{"compound": "GaSe, doped with 10^20.5 cm⁻³ P, grown at 850 °C with anion share 1 and 10^0 bar of hydrogen, annealed at 500 °C", "method": "VASP (PBEsol with hybrid band edges)", "log10 of the holes per cm³": 18.93, "log10 of the compensating charge per cm³": 18.38, "supersaturation [eV]": 0.557}
{"compound": "TlGaF₆", "space_group": "R3̄", "method": "DFT (PBEsol)", "formation energy [eV per atom]": -2.20}
{"compound": "ZrMo₂O₈", "space_group": "P3̄m1", "method": "HSE06 hybrid DFT", "theoretical least direct gap [eV]": 4.69}
{"compound": "CaAlSiH", "space_group": "P3m1", "system": "species: H2", "method": "r2SCAN meta-GGA", "energy to give off H2 [eV per molecule]": 1.13, "mass that the first step gives off as H2 [%]": 1.05}